* Zr3Ta2Ga3B in P63/mcm: a learned potential, on a structure that the potential relaxed and DFT didn't MLIP-relaxed volume (no DFT relaxation) 16.94 Å^3/atom, MLIP formation energy (MLIP-relaxed structure, no DFT relaxation) -0.602 eV per atom, MLIP energy above competing phases (MLIP-relaxed structure, no DFT relaxation) 53 meV/atom
* HfNb$_{3}$S$_{2}$ in P4mm: r2SCAN+rVV10 mean atomic volume 17.6 Å^3/atom
* K$_{23}$In(CN$_{2}$)$_{12}$ in P1: B3LYP calculated band gap including spin-orbit coupling 4.25 eV, density 2.19 g/cm³
* CsCu2NbSe2S2 in Cc: r2SCAN+rVV10 mean atomic volume 25.8 Å^3/atom
* rock salt TbP, (100)-oriented surface, sites: 1: RPA, on RPBE's structures H adsorption energy (RPA) 0.66 eV, E$_{ads}$^RPA(CO) -0.36 eV, E$_{ads}$(H) − E$_{ads}$(CO) (RPA) 1.01 eV
* Y7Ir16SbO48 in P-31m: DFT-r2SCAN E$_{f}$ -1.57 eV per atom
* TiCo$_{7}$Ga$_{16}$ in I4/mmm: DFT-r2SCAN mean atomic volume 15.3 Å^3/atom
* NaSiB in P63/mmc: DFT-r2SCAN E$_{f}$ -0.04 eV per atom
* Ti2MnAl in Pmma: DFT-r2SCAN density 5.08 g/cm³, N(E$_{F}$) 0.22 per eV per atom
* Sr$_{2}$SnSe$_{4}$ in Ama2, (010)-oriented surface: r2SCAN+rVV10 surface energy per unit area 0.52 J/m²
* Zr$_{5}$Ti$_{4}$N$_{10}$ in P$\bar{1}$: DFT-r2SCAN mean atomic volume 11.3 Å^3/atom
* ZrIn in Cmcm: DFT-PBEsol mean atomic volume 22.0 Å^3/atom